{"formula": "K2NiF4-type Ba2ZrO4", "case": "Al-on-Zr substitution (AlZr)", "xc": "r2SCAN with HSE06 band edges", "remark": "further charges may be stable", "zero phonon line (electron capture at charge 0) [eV]": 3.50, "relaxation energy (electron capture at charge 0) [eV]": 0.97, "mean phonon energy (electron capture at charge 0) [meV]": 50, "lower bound on the Huang Rhys factor (electron capture at charge 0)": 19.4, "classical barrier to nonradiative capture (electron capture at charge 0) [eV]": 1.64, "emission peak if radiative (electron capture at charge 0) [eV]": 2.53}
{"formula": "scheelite-type barium molybdate", "sg": "I4_1/a", "case": "vanadium-on-Mo substitution", "xc": "r2SCAN with HSE06 band edges", "zero phonon line (electron capture at charge 0) [eV]": 3.63, "relaxation energy (electron capture at charge 0) [eV]": 0.98, "mean phonon energy (electron capture at charge 0) [meV]": 59, "lower bound on the Huang Rhys factor (electron capture at charge 0)": 16.5, "classical barrier to nonradiative capture (electron capture at charge 0) [eV]": 1.79, "emission peak if radiative (electron capture at charge 0) [eV]": 2.65}
{"formula": "β-GeS2", "sg": "P21/c", "case": "F on S's site, site 4e at 0.22 0.04 0.38", "xc": "r2SCAN+rVV10 with HSE06 band edges", "remark": "further charges may be stable", "zero phonon line (hole capture at charge -1) [eV]": 1.91, "relaxation energy (hole capture at charge -1) [eV]": 0.69, "mean phonon energy (hole capture at charge -1) [meV]": 29, "lower bound on the Huang Rhys factor (hole capture at charge -1)": 23.4, "classical barrier to nonradiative capture (hole capture at charge -1) [eV]": 0.54, "emission peak if radiative (hole capture at charge -1) [eV]": 1.22}
{"formula": "Y6TeO12", "sg": "R-3", "case": "Y vacancy", "xc": "r2SCAN with HSE06 band edges", "remark": "further charges may be stable", "zero phonon line (electron capture at charge -2) [eV]": 2.55, "relaxation energy (electron capture at charge -2) [eV]": 1.39, "mean phonon energy (electron capture at charge -2) [meV]": 48, "lower bound on the Huang Rhys factor (electron capture at charge -2)": 28.8, "classical barrier to nonradiative capture (electron capture at charge -2) [eV]": 0.24, "emission peak if radiative (electron capture at charge -2) [eV]": 1.16}
{"formula": "Mg2TeSe", "sg": "I-42d", "case": "Nd-on-Mg substitution (NdMg)", "xc": "r2SCAN+rVV10 with HSE06 band edges", "remark": "further charges may be stable", "zero phonon line (hole capture at charge 0) [eV]": 2.47, "relaxation energy (hole capture at charge 0) [eV]": 0.36, "mean phonon energy (hole capture at charge 0) [meV]": 21, "classical barrier to nonradiative capture (hole capture at charge 0) [eV]": 3.13, "emission peak if radiative (hole capture at charge 0) [eV]": 2.12, "emission width at 300 K (hole capture at charge 0) [eV]": 0.33}
{"formula": "stannite Cu2ZnSiTe4", "sg": "I-42m", "case": "Si on the Zn site (SiZn)", "xc": "r2SCAN+rVV10 with HSE06 band edges", "zero phonon line (electron capture at charge +1) [eV]": 0.63, "relaxation energy (electron capture at charge +1) [eV]": 0.36}
{"formula": "MgCdTe2", "sg": "Pmc2_1", "case": "Cd vacancy defect (VCd)", "xc": "r2SCAN+rVV10 with HSE06 band edges", "remark": "further charges may be stable", "zero phonon line (electron capture at charge -1) [eV]": 1.29, "relaxation energy (electron capture at charge -1) [eV]": 0.32, "mean phonon energy (electron capture at charge -1) [meV]": 21, "lower bound on the Huang Rhys factor (electron capture at charge -1)": 15.6, "classical barrier to nonradiative capture (electron capture at charge -1) [eV]": 0.73, "emission peak if radiative (electron capture at charge -1) [eV]": 0.97}
{"formula": "CuGaTeS", "sg": "Cc", "case": "vanadium-on-Cu substitution", "xc": "r2SCAN with HSE06 band edges", "zero phonon line (hole capture at charge 0) [eV]": 1.37, "relaxation energy (hole capture at charge 0) [eV]": 0.12, "emission peak if radiative (hole capture at charge 0) [eV]": 1.25, "emission width at 300 K (hole capture at charge 0) [eV]": 0.18}
{"formula": "strontium nitrate", "sg": "Pa-3", "case": "Na-on-Sr substitution (NaSr)", "xc": "r2SCAN with HSE06 band edges", "remark": "further charges may be stable", "zero phonon line (electron capture at charge 0) [eV]": 3.64, "relaxation energy (electron capture at charge 0) [eV]": 0.93, "mean phonon energy (electron capture at charge 0) [meV]": 76, "classical barrier to nonradiative capture (electron capture at charge 0) [eV]": 1.99, "emission peak if radiative (electron capture at charge 0) [eV]": 2.72, "emission width at 300 K (electron capture at charge 0) [eV]": 0.66}
{"formula": "Hf2TeS6", "sg": "C2/m", "case": "Cl on S's site, site 4i at 0.49 0 0.74", "xc": "r2SCAN+rVV10 with HSE06 band edges", "zero phonon line (hole capture at charge -1) [eV]": 1.21, "relaxation energy (hole capture at charge -1) [eV]": 0.68, "mean phonon energy (hole capture at charge -1) [meV]": 19, "lower bound on the Huang Rhys factor (hole capture at charge -1)": 35.4, "classical barrier to nonradiative capture (hole capture at charge -1) [eV]": 0.11, "emission peak if radiative (hole capture at charge -1) [eV]": 0.54}
{"formula": "BaSi6ON8", "sg": "Imm2", "case": "Si vacancy, site 4d at 0 0.34 0.46", "xc": "r2SCAN with HSE06 band edges", "zero phonon line (electron capture at charge -3) [eV]": 2.71, "relaxation energy (electron capture at charge -3) [eV]": 0.88, "mean phonon energy (electron capture at charge -3) [meV]": 89, "classical barrier to nonradiative capture (electron capture at charge -3) [eV]": 0.96, "emission peak if radiative (electron capture at charge -3) [eV]": 1.83, "emission width at 300 K (electron capture at charge -3) [eV]": 0.68}
{"formula": "phenacite-type germanium(IV) nitride", "case": "Al-on-Ge substitution (AlGe)", "xc": "r2SCAN with HSE06 band edges", "remark": "further charges may be stable", "zero phonon line (electron capture at charge 0) [eV]": 2.75, "relaxation energy (electron capture at charge 0) [eV]": 0.73, "mean phonon energy (electron capture at charge 0) [meV]": 62, "lower bound on the Huang Rhys factor (electron capture at charge 0)": 11.7, "classical barrier to nonradiative capture (electron capture at charge 0) [eV]": 1.39, "emission peak if radiative (electron capture at charge 0) [eV]": 2.02}
{"formula": "zinc(II) selenide", "case": "W-on-Zn substitution (WZn)", "xc": "HSE", "zero phonon line (electron capture at charge +2) [eV]": 1.23, "relaxation energy (electron capture at charge +2) [eV]": 0.36, "mean phonon energy (electron capture at charge +2) [meV]": 22, "lower bound on the Huang Rhys factor (electron capture at charge +2)": 16.8, "classical barrier to nonradiative capture (electron capture at charge +2) [eV]": 0.52, "emission peak if radiative (electron capture at charge +2) [eV]": 0.87}
{"formula": "KCuS", "sg": "Pnma", "case": "N-on-S substitution (NS)", "xc": "r2SCAN+rVV10 with HSE06 band edges", "zero phonon line (hole capture at charge -1) [eV]": 1.89, "relaxation energy (hole capture at charge -1) [eV]": 0.34, "mean phonon energy (hole capture at charge -1) [meV]": 28, "lower bound on the Huang Rhys factor (hole capture at charge -1)": 12.4, "classical barrier to nonradiative capture (hole capture at charge -1) [eV]": 1.75, "emission peak if radiative (hole capture at charge -1) [eV]": 1.55}
{"formula": "Ba2Y2O5", "sg": "C2/m", "case": "K-on-Ba substitution (KBa)", "xc": "r2SCAN with HSE06 band edges", "zero phonon line (electron capture at charge 0) [eV]": 3.45, "relaxation energy (electron capture at charge 0) [eV]": 0.91, "mean phonon energy (electron capture at charge 0) [meV]": 45, "lower bound on the Huang Rhys factor (electron capture at charge 0)": 20.5, "classical barrier to nonradiative capture (electron capture at charge 0) [eV]": 1.76, "emission peak if radiative (electron capture at charge 0) [eV]": 2.54}
{"formula": "Bi2TeS2", "sg": "R3m", "case": "native S interstitial (S_i)", "xc": "r2SCAN+rVV10 with HSE06 band edges", "remark": "further charges may be stable", "zero phonon line (electron capture at charge +2) [eV]": 0.61, "relaxation energy (electron capture at charge +2) [eV]": 0.59, "mean phonon energy (electron capture at charge +2) [meV]": 14, "lower bound on the Huang Rhys factor (electron capture at charge +2)": 41.0, "classical barrier to nonradiative capture (electron capture at charge +2) [eV]": 0.00}
{"formula": "YAgSe2", "sg": "P212121", "case": "interstitial Se", "xc": "r2SCAN with HSE06 band edges", "remark": "further charges may be stable", "zero phonon line (hole capture at charge -1) [eV]": 1.43, "relaxation energy (hole capture at charge -1) [eV]": 0.84, "mean phonon energy (hole capture at charge -1) [meV]": 17, "lower bound on the Huang Rhys factor (hole capture at charge -1)": 49.9, "classical barrier to nonradiative capture (hole capture at charge -1) [eV]": 0.11, "emission peak if radiative (hole capture at charge -1) [eV]": 0.59}
{"formula": "CdZn3O4", "sg": "Pmn21", "case": "Ni on Zn's site, site 2a at 0 0.82 0.5", "xc": "r2SCAN with HSE06 band edges", "remark": "further charges may be stable", "zero phonon line (hole capture at charge 0) [eV]": 1.42, "relaxation energy (hole capture at charge 0) [eV]": 0.57, "mean phonon energy (hole capture at charge 0) [meV]": 56, "lower bound on the Huang Rhys factor (hole capture at charge 0)": 10.2, "classical barrier to nonradiative capture (hole capture at charge 0) [eV]": 0.32, "emission peak if radiative (hole capture at charge 0) [eV]": 0.85}
{"formula": "stibnite antimony sulfide", "case": "Sb on the S site (SbS), 4c site (0.38, 0.25, 0.56)", "xc": "r2SCAN+rVV10 with HSE06 band edges", "zero phonon line (electron capture at charge 0) [eV]": 0.99, "relaxation energy (electron capture at charge 0) [eV]": 0.39, "mean phonon energy (electron capture at charge 0) [meV]": 22, "lower bound on the Huang Rhys factor (electron capture at charge 0)": 18.2, "classical barrier to nonradiative capture (electron capture at charge 0) [eV]": 0.23, "emission peak if radiative (electron capture at charge 0) [eV]": 0.60}
{"formula": "ZrGeO4", "sg": "I41/a", "case": "O vacancy", "xc": "r2SCAN with HSE06 band edges", "remark": "further charges may be stable", "zero phonon line (hole capture at charge +1) [eV]": 3.28, "relaxation energy (hole capture at charge +1) [eV]": 2.32, "mean phonon energy (hole capture at charge +1) [meV]": 34, "lower bound on the Huang Rhys factor (hole capture at charge +1)": 68.7, "classical barrier to nonradiative capture (hole capture at charge +1) [eV]": 0.10, "emission peak if radiative (hole capture at charge +1) [eV]": 0.96}
{"formula": "Ga2GeTe", "sg": "I-42d", "case": "Te on Ga's site", "xc": "r2SCAN+rVV10 with HSE06 band edges", "zero phonon line (electron capture at charge 0) [eV]": 0.58, "relaxation energy (electron capture at charge 0) [eV]": 0.16, "mean phonon energy (electron capture at charge 0) [meV]": 16, "classical barrier to nonradiative capture (electron capture at charge 0) [eV]": 0.27, "emission peak if radiative (electron capture at charge 0) [eV]": 0.42, "emission width at 300 K (electron capture at charge 0) [eV]": 0.22}
{"formula": "zinc gallium selenide", "sg": "P-42m", "case": "native Se interstitial (Se_i)", "xc": "r2SCAN with HSE06 band edges", "remark": "further charges may be stable", "zero phonon line (electron capture at charge +2) [eV]": 1.53, "relaxation energy (electron capture at charge +2) [eV]": 1.13}
{"formula": "rhombohedral dysprosium oxyfluoride", "case": "N-on-O substitution (NO)", "xc": "r2SCAN with HSE06 band edges", "remark": "further charges may be stable", "zero phonon line (electron capture at charge 0) [eV]": 4.22, "relaxation energy (electron capture at charge 0) [eV]": 1.22, "mean phonon energy (electron capture at charge 0) [meV]": 45, "lower bound on the Huang Rhys factor (electron capture at charge 0)": 26.9, "classical barrier to nonradiative capture (electron capture at charge 0) [eV]": 1.83, "emission peak if radiative (electron capture at charge 0) [eV]": 2.99}
{"formula": "PdSeO3 (palladium selenite)", "sg": "P21/m", "case": "erbium at the palladium position", "xc": "r2SCAN+rVV10 with HSE06 band edges", "remark": "further charges may be stable", "zero phonon line (hole capture at charge 0) [eV]": 1.70, "relaxation energy (hole capture at charge 0) [eV]": 0.69, "mean phonon energy (hole capture at charge 0) [meV]": 52, "lower bound on the Huang Rhys factor (hole capture at charge 0)": 13.4, "classical barrier to nonradiative capture (hole capture at charge 0) [eV]": 0.36, "emission peak if radiative (hole capture at charge 0) [eV]": 1.00}